compound	symmetry	case	theory	quadrupole coupling eQVzz/h of ¹⁷O [MHz]	net spin on the atom (in its Voronoi cell) [electrons]
monoclinic ZrO<sub>2</sub>	P2<sub>1</sub>/c	Ta<sub>Zr</sub> center, charge 0, spin 1/2, about C1 symmetry, nucleus: O with 1 Ta at 2.01 Å and 2 Zr at 2.10 to 2.16 Å, 2.01 Å from the atom with the most spin	r²SCAN on HSE06 geometries	-1.37	0.024
monoclinic HfO<sub>2</sub>	-	N<sub>O</sub>–Ta<sub>Hf</sub>, charge -1, spin 1/2, on the O site with 4 Hf at a mean 2.20 Å, about C1 symmetry, nucleus: O with 2 Hf at 2.01 to 2.14 Å and 1 Ta at 2.05 Å, 2.05 Å from the atom with the most spin	r²SCAN on HSE06 geometries	-1.61	0.044